Simulation summary

crystal, space group, functional, result
CsRb₂SiF₇, P4/mbm, r²SCAN, average QTAIM atomic volume of Cs 33.5 Å3; average QTAIM atomic volume of Rb 24.8 Å3; average QTAIM atomic volume of Si 2.3 Å3; average QTAIM atomic volume of F 14.8 Å3
MnRhP, Pnma, r²SCAN, Mn 3d electron count per atom (filled states) 5.6; E_F-referenced center of mass of the occupied Mn 3d partial DOS -3.06 eV; Rh 4d electron count per atom (filled states) 8.2; E_F-referenced center of mass of the occupied Rh 4d partial DOS -3.66 eV; P 3p electron count per atom (filled states) 3.7; E_F-referenced center of mass of the occupied P 3p partial DOS -5.53 eV
Sr₃Ce₂HfN₆, C2/m, r²SCAN shifted to the HSE06 gap, refractive index along c* at a wavelength of 589 nm 3.21; refractive index n_b at 589 nm 3.50; real part of the refractive index for E ∥ a at 589 nm 3.54
Ba₂GaSbS₅, Cmc2₁, r²SCAN+rVV10, centre of gravity of the occupied Sb 5s states with respect to the top of the valence band -7.78 eV; Sb 5p electron count per atom (filled states) 2.3; S 3p electron count per atom (filled states) 5.0; centre of gravity of the occupied S 3p states with respect to the top of the valence band -2.24 eV
K₂MgSiSe₄, I4̄2m, r²SCAN+rVV10, Si–Se nearest-neighbor distance 2.30 Å; Mg–Se nearest-neighbor distance 2.60 Å; nearest-neighbour spacing d(K–K) 3.28 Å
BaCuSi, P2₁3, r²SCAN, intensity reflection coefficient at 450 nm 52 %; intensity reflection coefficient at 550 nm 51 %; intensity reflection coefficient at 633 nm 44 %; intensity reflection coefficient at 650 nm 43 %
Ba₃AlS₄Cl, Pnma, r²SCAN+rVV10, centre of gravity of the occupied Cl 3p states with respect to the top of the valence band -3.05 eV
Sc₄HfAl₅, P4/mmm, r²SCAN, "unscreened free-electron (Drude) plasma energy 3.86 eV; minimum principal-axis bare plasma energy ħω_p,min 3.06 eV; lowest plasmon energy 15.07 eV; localized surface plasmon resonance quality factor −ε_1/ε_2 at 633 nm 0.05; solar energy absorption of an opaque layer 44 %; luminous transmittance T_lum for a 10 nm thin film 28 %"
Li₇NpO₆, R3, r²SCAN, valence band effective density of states N_v at room temperature 1.9e+21 cm⁻³; splitting between the top valence band and the next same-spin band 0.37 eV; E_VBM − E_VBM(opposite spin) 2.03 eV
Ag2ZnGa2, Cmc21, r²SCAN, width of the photon-energy range with hyperbolic dispersion 0.00 eV; mean imaginary part of the interband dielectric function from 800 to 2500 nm 60
Ba₂PtIn, Amm2, r²SCAN, principal component of the electric field gradient at the indium site -1.82 ×10²¹ V/m²; η of the EFG at In 0.11; magnitude of e²qQ/h at the In site 33.9 MHz; highest In NQR frequency 5.65 MHz
CaNiSn, Pnma, r²SCAN, magnitude of e²qQ/h at the Ni site 9.86 MHz; highest Ni NQR frequency 5.23 MHz; principal component of the electric field gradient at the tin site 7.85 ×10²¹ V/m²; η of the EFG at Sn 0.02
TlCuPO₄, C2/c, r²SCAN, volume 15.0 Å³ per atom
Sr₂YCoO₆, I4/mmm, r²SCAN+U, volume 12.9 Å³ per atom
Ti3Sb, I4/mcm, r²SCAN, net magnetization 0.00 μB/atom
Y₃Mg₂Pd₄, C2/m, r²SCAN, enthalpy of formation -0.75 eV per atom
KLuZnS3, Cmcm, r²SCAN, mean net atomic charge of K from Bader analysis 0.85 e; mean net atomic charge of Lu from Bader analysis 2.00 e; mean net atomic charge of Zn from Bader analysis 0.85 e; mean net atomic charge of S from Bader analysis -1.23 e
Ba8SrSb6, R-3, r²SCAN+rVV10, principal component of the electric field gradient at the strontium site 3.45 ×10²¹ V/m²; η of the EFG at Sr 0.00; magnitude of e²qQ/h at the Sr site 25.5 MHz; highest Sr NQR frequency 4.25 MHz; principal component of the electric field gradient at the antimony site 2.80 ×10²¹ V/m²; η of the EFG at Sb 0.23
Fr₃Zn₂F₈, R3̄m, r²SCAN, calculated energy gap for the semiconducting spin direction 6.00 eV
BaPr₂MnS₅, I4/mcm, r²SCAN, total moment (4f moments not included) 0.00 μB per formula unit
Ca₂Ag₂Si, C2/c, r²SCAN, intensity reflection coefficient at 450 nm 57 %; intensity reflection coefficient at 550 nm 59 %; intensity reflection coefficient at 633 nm 59 %; intensity reflection coefficient at 650 nm 60 %
K₃Hg₂PtO₆, C2/m, HSE, calculated E_gap 0.00 eV
La₂VN₃, Immm, r²SCAN, density of states at the Fermi energy 0.14 per eV per atom
Ca₂MnScO₆, P2₁/c, r²SCAN+U, d(log moment)/d(log volume) 1.36; inverse volume compressibility 154 GPa